At the rev-vdW-DF2 level, SiClF2 adsorbed on Si-terminated ZrSi2(021) (axes c < a < b) (remark: this method missed its lab check) shows a formation energy with HF(g), SiH4(g), HCl(g) and H2(g) as reference species of -4.29 eV. At the HSE06 level, substitutional N on the O site in amorphous In-Zn-O (In:Zn = 1:3) (O site originally coordinated by three Zn (1.95, 2.00, 2.03 Å) and one In (2.05 Å), EF at the CBM, referenced to ½N2 and ½O2) (remark: a learned potential made the glass; not checked against measurements, and a related check on crystals missed; one site in one model) shows a formation energy of the defect in the +1 charge state of 5.35 eV and a formation energy of the defect in the -1 charge state of 3.88 eV. At the r²SCAN+rVV10//rev-vdW-DF2 level, CH3N(CH3)CH2CHN(CH3)CH3 adsorbed on Al/Ni-terminated NiAl(110) (remark: the same calculation in rev-vdW-DF2 missed its lab check) shows a ΔEf (vs. CH4(g), NH3(g), H2(g)) of 5.45 eV. According to r²SCAN+rVV10//rev-vdW-DF2, H adatom on the Rh(111) surface with an initial H areal density of 10.2 nm⁻² (cell cross-section 1.57 nm^2) (remark: the same calculation in rev-vdW-DF2 missed its lab check on clean surfaces; the slab's lower magnetic state isn't used) has a formation energy referenced to gas-phase H2 of -0.60 eV.